DFT results

| crystal | space group | method | remark | result |
|---|---|---|---|---|
| Sr$_6$SnPbO$_2$ | Fm$\bar{3}$m, No. 225 | MACE-MPA-0 (machine-learned potential) | - | Voigt–Reuss–Hill shear modulus 34.78 GPa; polycrystalline Young's modulus (Hill) 83.29 GPa; maximum phonon frequency at Γ (simulation cell) 283.8 cm-1; mixing enthalpy with respect to Pm$\bar{3}$m Sr$_3$PbO and Pm$\bar{3}$m Sr$_3$SnO 1.618 meV/atom; ν$_H$ 0.197; longitudinal acoustic velocity (polycrystalline average) 4.175 km/s |
| Y$_2$Sc$_3$N$_5$ | Immm, No. 71 | PET-OMat-S (machine-learned potential) | - | Voigt–Reuss–Hill shear modulus 131.7 GPa; polycrystalline Young's modulus (Hill) 315.6 GPa; ν$_H$ 0.198 |
| HfSnS$_2$Se$_2$ | P2/m, No. 10 | PBE+D3(BJ) | doubtful | Voigt–Reuss–Hill shear modulus 20.94 GPa; polycrystalline Young's modulus (Hill) 52.74 GPa; ν$_H$ 0.259 |
| Cr4MnVO8 | F-43m | PET-OMat-S (machine-learned potential) | not the ground state | Voigt–Reuss–Hill shear modulus 62.76 GPa; polycrystalline Young's modulus (Hill) 165.7 GPa; maximum phonon frequency at Γ (simulation cell) 640.0 cm-1; mixing enthalpy with respect to Fd$\bar{3}$m Cr$_2$VO$_4$ and Fd$\bar{3}$m Cr$_2$MnO$_4$ -6.156 meV/atom; ν$_H$ 0.320; longitudinal acoustic velocity (polycrystalline average) 7.158 km/s |
| ordered Si$_{0.5}$Ge$_{0.5}$C | P$\bar{4}$m2, No. 115 | LDA | - | Voigt–Reuss–Hill shear modulus 172.4 GPa; polycrystalline Young's modulus (Hill) 409.1 GPa; mixing enthalpy with respect to F$\bar{4}$3m SiC and F$\bar{4}$3m GeC 6.091 meV/atom; ν$_H$ 0.186; longitudinal acoustic velocity (polycrystalline average) 9.715 km/s; polycrystalline transverse sound velocity 6.033 km/s |
| Li$_2$CdSiO$_4$ | C222$_1$, No. 20 | MACE-MPA-0+D3(BJ) (machine-learned potential) | - | Voigt–Reuss–Hill shear modulus 32.77 GPa; polycrystalline Young's modulus (Hill) 86.50 GPa; maximum phonon frequency at Γ (simulation cell) 883.0 cm-1 |
| AlInS$_3$ | R3c, No. 161 | MACE-MPA-0 (machine-learned potential) | - | Voigt–Reuss–Hill shear modulus 31.62 GPa; polycrystalline Young's modulus (Hill) 83.90 GPa; maximum phonon frequency at Γ (simulation cell) 329.4 cm-1; mixing enthalpy with respect to R$\bar{3}$c Al$_2$S$_3$ and R$\bar{3}$c In$_2$S$_3$ 28.93 meV/atom; ν$_H$ 0.327; longitudinal acoustic velocity (polycrystalline average) 5.553 km/s |
| ordered Al$_{0.75}$In$_{0.25}$P$_{0.5}$As$_{0.5}$ | Pm, No. 6 | GGA-PBEsol | - | Voigt–Reuss–Hill shear modulus 38.83 GPa; polycrystalline Young's modulus (Hill) 99.24 GPa; mixing enthalpy with respect to Pmn21 In$_2$PAs and Pmn21 Al$_2$PAs 8.038 meV/atom |
| Hf$_2$ZrSnO$_8$ | Pmmm, No. 47 | SevenNet-0 (machine-learned potential) | - | Voigt–Reuss–Hill shear modulus 86.23 GPa; polycrystalline Young's modulus (Hill) 224.4 GPa; maximum phonon frequency at Γ (simulation cell) 729.1 cm-1; mixing enthalpy with respect to Pmmm HfSnO$_4$ and Pmmm HfZrO$_4$ 0.022 meV/atom; ν$_H$ 0.301; longitudinal acoustic velocity (polycrystalline average) 6.361 km/s |
| Sc$_4$In$_2$YGaN$_8$ | Immm, No. 71 | PET-OMAD-S+D3(BJ) (machine-learned potential) | - | Voigt–Reuss–Hill shear modulus 124.3 GPa; polycrystalline Young's modulus (Hill) 307.9 GPa; maximum phonon frequency at Γ (simulation cell) 678.1 cm-1; mixing enthalpy with respect to Cmmm Sc$_2$InYN$_4$ and Cmmm Sc$_2$InGaN$_4$ 16.76 meV/atom |
| Zr$_3$Ti$_2$VC$_6$ | C2/m, No. 12 | PET-OMAD-S (machine-learned potential) | - | Voigt–Reuss–Hill shear modulus 163.8 GPa; polycrystalline Young's modulus (Hill) 401.0 GPa; ν$_H$ 0.224; longitudinal acoustic velocity (polycrystalline average) 8.648 km/s; polycrystalline transverse sound velocity 5.156 km/s; θ$_D$ from the mean sound velocity 762.6 K |
| Al$_2$In$_4$SbAs$_4$P | P1, No. 1 | GGA-PBEsol | - | Voigt–Reuss–Hill shear modulus 29.34 GPa; polycrystalline Young's modulus (Hill) 75.63 GPa; maximum phonon frequency at Γ (simulation cell) 388.6 cm-1; mixing enthalpy with respect to Cm In$_6$SbAs$_4$P and Cm Al$_6$SbAs$_4$P 4.037 meV/atom; ν$_H$ 0.289; empirically predicted hardness H$_V$ 4.431 GPa |